DFT results

Q: What does LAK on r2SCAN geometries give for an H atom (neighbours Ga at 1.64 Å (which has 3 O), Zn at 1.71 Å (3 O); nearest O at 2.75 and 2.76 Å) at an O vacancy holding two H (charge 0; as two H on metals; the missing O was bonded to 1 In, 1 Ga and 2 Zn; nearest metals Ga at 1.9 Å, Zn at 2.2 Å, In at 2.4 Å, Zn at 2.5 Å and Ga at 3.5 Å) in amorphous InGaZnO4 cooled from the melt at 3 K/ps (remark: such values missed their lab check, which had only other elements; a learned potential made the glass)?
A: The C_Q(²H) is 0.081 MHz and the electric-field-gradient (EFG) asymmetry η is 0.27.